Computed values

Crystal; Symmetry; Method; Result
rhombohedral K4 P2 Zn1; R-3m; r²SCAN+rVV10; "average Bader charge of K 0.75 e; average Bader charge of Zn 0.08 e; average Bader charge of P -1.54 e"
Sr2Au17; R-3m; r2SCAN meta-GGA; "average Bader charge of Sr 1.52 e; average Bader charge of Au -0.18 e"
orthorhombic Ag2 La2 Sn3; Cmcm; r2SCAN meta-GGA; "average Bader charge of La 1.44 e; average Bader charge of Ag -0.41 e; average Bader charge of Sn -0.69 e"
Heusler Ni2NbGa; Fm-3m; r2SCAN meta-GGA; "average Bader charge of Ni -0.60 e; average Bader charge of Nb 1.18 e; average Bader charge of Ga 0.01 e"
tetragonal Al4 La1; I4/mmm; r2SCAN meta-GGA; "average Bader charge of La 1.32 e; average Bader charge of Al -0.33 e"
MoGaGe; P3212; r2SCAN meta-GGA; "average Bader charge of Mo 0.32 e; average Bader charge of Ga 0.06 e; average Bader charge of Ge -0.38 e"
hexagonal Ir1 Sr1; P63/mmc; r²SCAN+rVV10; "average Bader charge of Sr 1.03 e; average Bader charge of Ir -1.03 e"
tetragonal Ba2 In2 Sn5; P4/mmm; r2SCAN meta-GGA; "average Bader charge of Ba 1.19 e; average Bader charge of In -0.25 e; average Bader charge of Sn -0.38 e"
monoclinic Br1 Ce2 S5 Sb1; P21/c; r2SCAN meta-GGA; "average Bader charge of Ce 1.93 e; average Bader charge of Sb 1.21 e; average Bader charge of S -0.88 e; average Bader charge of Br -0.69 e"
KCaNpBr6; P-31c; r²SCAN+U; "average Bader charge of K 0.87 e; average Bader charge of Ca 1.57 e; average Bader charge of Np 2.01 e; average Bader charge of Br -0.74 e"
rhombohedral Cu3 Se1 Te3 Ti1; R3m; r²SCAN+rVV10; "average Bader charge of Cu 0.18 e; average Bader charge of Ti 1.49 e; average Bader charge of Te -0.44 e; average Bader charge of Se -0.74 e"
LiCa2Rh2; Immm; r2SCAN meta-GGA; "average Bader charge of Li 0.83 e; average Bader charge of Ca 1.29 e; average Bader charge of Rh -1.71 e"